With DFT (r2SCAN), we obtain for Ba2AlGe (space group P21/m) a B/G of 1.55, a speed of longitudinal sound waves of 3.45 km s⁻¹, a S-wave velocity V<sub>S</sub> of 2.03 km s⁻¹, an average sound velocity of 2.25 km s⁻¹, a Debye characteristic temperature of 204 K and a minimum phonon thermal conductivity of 0.39 W/(m K).
With DFT (r2SCAN), we obtain for Rh<sub>9</sub>Ti<sub>2</sub>W (space group R3m) (remark: metallic, and in good metals electrons carry most of the heat) a B/G of 1.93, a speed of longitudinal sound waves of 6.20 km s⁻¹, a S-wave velocity V<sub>S</sub> of 3.43 km s⁻¹, an average sound velocity of 3.82 km s⁻¹, a Debye characteristic temperature of 472 K and a minimum phonon thermal conductivity of 1.3 W/(m K).
With DFT (r2SCAN), we obtain for CaO<sub>4</sub>Y<sub>2</sub> (space group Fd-3m) a B/G of 2.43, a speed of longitudinal sound waves of 6.63 km s⁻¹, a S-wave velocity V<sub>S</sub> of 3.42 km s⁻¹, an average sound velocity of 3.83 km s⁻¹, a Debye characteristic temperature of 454 K and a minimum phonon thermal conductivity of 1.2 W/(m K).
Calculations on Al<sub>5</sub>NbNi<sub>2</sub> (space group I4/mmm) with DFT (r2SCAN) (remark: metallic, and in good metals electrons carry most of the heat) yield a B/G of 1.52, a speed of longitudinal sound waves of 7.33 km s⁻¹, a S-wave velocity V<sub>S</sub> of 4.34 km s⁻¹, an average sound velocity of 4.80 km s⁻¹, a Debye characteristic temperature of 596 K and a minimum phonon thermal conductivity of 1.5 W/(m K).
Calculations on GaSc<sub>3</sub>Te<sub>2</sub> (space group C2/m) with DFT (r2SCAN) (remark: metallic, and in good metals electrons carry most of the heat) yield a B/G of 1.69, a speed of longitudinal sound waves of 4.68 km s⁻¹, a S-wave velocity V<sub>S</sub> of 2.69 km s⁻¹, an average sound velocity of 2.99 km s⁻¹, a Debye characteristic temperature of 307 K and a minimum phonon thermal conductivity of 0.67 W/(m K).
Calculations on Ca2In8Bi (space group P4/mmm) with DFT (r2SCAN) (remark: metallic, and in good metals electrons carry most of the heat) yield a B/G of 2.78, a speed of longitudinal sound waves of 3.00 km s⁻¹, a S-wave velocity V<sub>S</sub> of 1.48 km s⁻¹, an average sound velocity of 1.66 km s⁻¹, a Debye characteristic temperature of 163 K and a minimum phonon thermal conductivity of 0.36 W/(m K).
Calculations on B<sub>2</sub>InO<sub>6</sub>Sc (space group R-3) with DFT (r2SCAN) yield a B/G of 2.12, a speed of longitudinal sound waves of 7.96 km s⁻¹, a S-wave velocity V<sub>S</sub> of 4.28 km s⁻¹, an average sound velocity of 4.78 km s⁻¹, a Debye characteristic temperature of 655 K and a minimum phonon thermal conductivity of 1.9 W/(m K).
With DFT (r2SCAN), we obtain for BaMg3Ag (space group P21/m) (remark: metallic, and in good metals electrons carry most of the heat) a B/G of 3.02, a speed of longitudinal sound waves of 3.40 km s⁻¹, a S-wave velocity V<sub>S</sub> of 1.63 km s⁻¹, an average sound velocity of 1.83 km s⁻¹, a Debye characteristic temperature of 180 K and a minimum phonon thermal conductivity of 0.40 W/(m K).
With DFT (r2SCAN), we obtain for TmMg2 (space group P63/mmc) (remark: metallic, and in good metals electrons carry most of the heat) a B/G of 1.70, a speed of longitudinal sound waves of 4.17 km s⁻¹, a S-wave velocity V<sub>S</sub> of 2.39 km s⁻¹, an average sound velocity of 2.66 km s⁻¹, a Debye characteristic temperature of 270 K and a minimum phonon thermal conductivity of 0.58 W/(m K).
With DFT (r2SCAN), we obtain for orthorhombic ruthenium sesquisilicide a B/G of 1.70, a speed of longitudinal sound waves of 7.48 km s⁻¹, a S-wave velocity V<sub>S</sub> of 4.30 km s⁻¹, an average sound velocity of 4.77 km s⁻¹, a Debye characteristic temperature of 593 K and a minimum phonon thermal conductivity of 1.6 W/(m K). Measurements on Ru2Si3 (phase not stated) find a Debye temperature of 435 K (1.5 to 5 K).
Calculations on Au<sub>3</sub>Ba<sub>2</sub>BiSn<sub>4</sub> (space group P-4m2) with DFT (r2SCAN) (remark: metallic, and in good metals electrons carry most of the heat) yield a B/G of 3.64, a speed of longitudinal sound waves of 2.98 km s⁻¹, a S-wave velocity V<sub>S</sub> of 1.33 km s⁻¹, an average sound velocity of 1.51 km s⁻¹, a Debye characteristic temperature of 147 K and a minimum phonon thermal conductivity of 0.34 W/(m K).
With DFT (r2SCAN), we obtain for bradaczekite (As<sub>3</sub>Cu<sub>4</sub>NaO<sub>12</sub>) a B/G of 2.23, a speed of longitudinal sound waves of 5.32 km s⁻¹, a S-wave velocity V<sub>S</sub> of 2.82 km s⁻¹, an average sound velocity of 3.15 km s⁻¹, a Debye characteristic temperature of 409 K and a minimum phonon thermal conductivity of 1.2 W/(m K).
With DFT (r2SCAN), we obtain for Y2IrCuGa4 (space group Amm2) (remark: metallic, and in good metals electrons carry most of the heat) a B/G of 1.85, a speed of longitudinal sound waves of 4.71 km s⁻¹, a S-wave velocity V<sub>S</sub> of 2.64 km s⁻¹, an average sound velocity of 2.94 km s⁻¹, a Debye characteristic temperature of 335 K and a minimum phonon thermal conductivity of 0.81 W/(m K).
With r2SCAN+U, we obtain for iron(II,III) oxide (space group Cmcm) a B/G of 2.47, a speed of longitudinal sound waves of 7.38 km s⁻¹, a S-wave velocity V<sub>S</sub> of 3.79 km s⁻¹, an average sound velocity of 4.24 km s⁻¹, a Debye characteristic temperature of 589 K and a minimum phonon thermal conductivity of 1.8 W/(m K). In the lab, Fe3O4 (Fd-3m) shows a Debye temperature of 334 K (300 to 800 K, effective value for Fe on tetrahedral A site only, from recoil-free fraction, Mössbauer line areas). In the lab, Fe3O4 (magnetite, Fd-3m) shows a longitudinal speed of sound of 7.4 km/s (mean value for mineral). In the lab, Fe3O4 (magnetite, inverse spinel, Fd-3m) shows a transverse speed of sound of 3407 m/s (single crystal, isotropic aggregate average from single-crystal constants, GHz ultrasonic interferometry).
With DFT (r2SCAN), we obtain for CrTe<sub>4</sub>Ti<sub>2</sub> (space group C2/m) (remark: metallic, and in good metals electrons carry most of the heat) a B/G of 1.56, a speed of longitudinal sound waves of 3.94 km s⁻¹, a S-wave velocity V<sub>S</sub> of 2.32 km s⁻¹, an average sound velocity of 2.57 km s⁻¹, a Debye characteristic temperature of 260 K and a minimum phonon thermal conductivity of 0.55 W/(m K).
With DFT (r2SCAN), we obtain for Bi<sub>7</sub>CaO<sub>24</sub>Ti<sub>6</sub> (space group P1) a B/G of 1.59, a speed of longitudinal sound waves of 4.66 km s⁻¹, a S-wave velocity V<sub>S</sub> of 2.73 km s⁻¹, an average sound velocity of 3.02 km s⁻¹, a Debye characteristic temperature of 385 K and a minimum phonon thermal conductivity of 1.0 W/(m K).
With DFT (r2SCAN), we obtain for Ca<sub>3</sub>Ga<sub>3</sub>O<sub>14</sub>SbSi<sub>2</sub> (space group P321) a B/G of 2.89, a speed of longitudinal sound waves of 6.28 km s⁻¹, a S-wave velocity V<sub>S</sub> of 3.06 km s⁻¹, an average sound velocity of 3.44 km s⁻¹, a Debye characteristic temperature of 443 K and a minimum phonon thermal conductivity of 1.3 W/(m K).
Calculations on AgBa<sub>2</sub>Ga<sub>2</sub> (space group C2/m) with DFT (r2SCAN) (remark: metallic, and in good metals electrons carry most of the heat) yield a B/G of 2.13, a speed of longitudinal sound waves of 2.85 km s⁻¹, a S-wave velocity V<sub>S</sub> of 1.53 km s⁻¹, an average sound velocity of 1.71 km s⁻¹, a Debye characteristic temperature of 161 K and a minimum phonon thermal conductivity of 0.33 W/(m K).
With DFT (r2SCAN), we obtain for Au<sub>2</sub>Mg<sub>4</sub>Pd<sub>3</sub> (space group C2/m) (remark: metallic, and in good metals electrons carry most of the heat) a B/G of 3.05, a speed of longitudinal sound waves of 4.09 km s⁻¹, a S-wave velocity V<sub>S</sub> of 1.95 km s⁻¹, an average sound velocity of 2.20 km s⁻¹, a Debye characteristic temperature of 258 K and a minimum phonon thermal conductivity of 0.69 W/(m K).
Calculations on CaO<sub>8</sub>PtV<sub>2</sub> (space group P-3m1) with DFT (r2SCAN) yield a B/G of 3.93, a speed of longitudinal sound waves of 5.21 km s⁻¹, a S-wave velocity V<sub>S</sub> of 2.27 km s⁻¹, an average sound velocity of 2.57 km s⁻¹, a Debye characteristic temperature of 317 K and a minimum phonon thermal conductivity of 0.93 W/(m K).
With DFT (r2SCAN), we obtain for Fe<sub>4</sub>SnZr (space group F-43m) (remark: metallic, and in good metals electrons carry most of the heat) a B/G of 2.14, a speed of longitudinal sound waves of 4.93 km s⁻¹, a S-wave velocity V<sub>S</sub> of 2.64 km s⁻¹, an average sound velocity of 2.95 km s⁻¹, a Debye characteristic temperature of 356 K and a minimum phonon thermal conductivity of 0.93 W/(m K).
Calculations on NbPdTa<sub>2</sub> (space group P4/mmm) with DFT (r2SCAN) (remark: metallic, and in good metals electrons carry most of the heat) yield a B/G of 3.46, a speed of longitudinal sound waves of 4.56 km s⁻¹, a S-wave velocity V<sub>S</sub> of 2.08 km s⁻¹, an average sound velocity of 2.35 km s⁻¹, a Debye characteristic temperature of 271 K and a minimum phonon thermal conductivity of 0.73 W/(m K).
With DFT (r2SCAN), we obtain for In<sub>5</sub>PdTi<sub>4</sub> (space group P4/mmm) (remark: metallic, and in good metals electrons carry most of the heat) a B/G of 1.74, a speed of longitudinal sound waves of 4.73 km s⁻¹, a S-wave velocity V<sub>S</sub> of 2.70 km s⁻¹, an average sound velocity of 3.00 km s⁻¹, a Debye characteristic temperature of 335 K and a minimum phonon thermal conductivity of 0.80 W/(m K).
With r2SCAN+rVV10, we obtain for C9H10EuN3O9 (space group P-1) a B/G of 2.45, a speed of longitudinal sound waves of 3.99 km s⁻¹, a S-wave velocity V<sub>S</sub> of 2.05 km s⁻¹, an average sound velocity of 2.29 km s⁻¹, a Debye characteristic temperature of 317 K and a minimum phonon thermal conductivity of 0.97 W/(m K).